Computed values

compound & case & method & remark & ΔE_seg (bulk interstitial reference in Al3Sc, negative = segregation favored) [eV] \\
\hline
interstitial C at the Σ3 (112)[1-10] symmetric tilt grain boundary in L12 Al3Sc & best interstitial site found, one segregated atom per 1.64 nm² of boundary plane & r2SCAN & not checked against measurements & -0.79 \\